DFT results

TiN(111) with the next layer's N sites all occupied by O, H on one in three O, and the product of WCl₅ reacting at O-H* to give O-WCl₄* and HCl, reaction WCl4* + H2 → WHCl3* + HCl, A = 0.93 nm² per cell by RPBE//r²SCAN+rVV10 (remark: not checked against measurements; a lower path may exist; the precursor's own reaction is doubtful) => activation energy from the adsorbed state 0.90 eV, transition-state level, with the zero of energy at the separated reactants 1.22 eV
SiO₂(101) (α-cristobalite, 4.9 Si-H/nm²), reaction Ru(PhEt)(Et-chd) → Ru(PhEt)* + Et-chd (with further changes of bonds; Ru(PhEt)(Et-chd) = (1-ethyl-1,4-cyclohexadiene)(ethylbenzene)ruthenium), A = 1.63 nm² per cell by rev-vdW-DF2//r²SCAN+rVV10 (remark: r2SCAN+rVV10 missed its lab check on barriers; a lower path may exist; from a constrained structure, not a true saddle) => activation energy from the adsorbed state 1.57 eV, transition-state level, with the zero of energy at the separated reactants 0.97 eV
amorphous HfO₂ with 6.7 OH/nm², reaction Ru(acac)3 → Ru(acac)2* + acac* (Ru(acac)3 = tris(acetylacetonato)ruthenium), A = 2.39 nm² per cell by r²SCAN+rVV10 (remark: this method missed its lab check on barriers; a higher saddle may lie on the way; a lower path may exist; one patch of a glass that a learned potential made; the saddle covers only part of the step) => activation energy from the adsorbed state 1.73 eV, transition-state level, with the zero of energy at the separated reactants 0.17 eV